Computed values

ZnAs₂O₄ (space group P2₁/c, No. 14), Zn self-interstitial (Znᵢ), in the growth that favours it most by r²SCAN+rVV10 with HSE06 band edges (remark: further charges may be stable) -> formation energy with the Fermi level at midgap 2.93 eV
Y₂CI₂ (space group P-3m1, No. 164) by r²SCAN+rVV10 -> energy per unit area required to peel a layer from the bulk 16.4 meV/Å^2, E_exf 42 meV per atom, IE (monolayer) 5.36 eV